Calculated properties

- orthorhombic K2ZnSiS4(0 1 1) slab (Fddd): r²SCAN γ_surf 0.14 J/m2
- InPb3Bi (Cm), (20-1) surface: r2SCAN+rVV10 γ_surf 0.55 J/m2
- FeTlAlH6 (C2/m), (100) surface, no spin: r2SCAN+rVV10 γ_surf 0.20 J/m2
- Ag2BeSiTe4 (I-4), (121) surface: r²SCAN γ_surf 0.37 J/m2
- germanium(IV) sulfide-II(1 0 0) slab: r2SCAN+rVV10 γ_surf 0.69 J/m2
- triclinic (ClF2)(PF6) (P-1), (0 1 -2)-oriented surface: r2SCAN+rVV10 γ_surf 0.18 J/m2
- orthorhombic BaHgGeTe4(3 1 1) slab (Ama2): r²SCAN γ_surf 0.28 J/m2
- Pb2Ta2O7 (Cmc21), (010) surface: r²SCAN γ_surf 0.52 J/m2
- tetragonal TiNbRu2(1 0 3) slab (P4/mmm): GGA-PBEsol γ_surf 2.67 J/m2
- trigonal Pd5Zn5Sb(0001) slab (P3m1): r2SCAN+rVV10 γ_surf 0.99 J/m2
- hexagonal LiBeSb(11-20) slab (P6_3mc): r2SCAN+rVV10 γ_surf 0.88 J/m2
- CuBe2BS4 (I-4), (110) surface: r²SCAN γ_surf 1.05 J/m2
- orthorhombic ScCuAu(1 3 0) slab (Cmcm): r2SCAN+rVV10 γ_surf 1.53 J/m2
- orthorhombic AgSn2SbTe2Se2(4 0 1) slab (Cmmm): r2SCAN+rVV10 γ_surf 0.37 J/m2
- monoclinic GeSiO4(0 0 1) slab (P2/c): r²SCAN γ_surf 1.62 J/m2
- Nb2CoB2 (P4/mbm), (211) surface: r²SCAN γ_surf 3.15 J/m2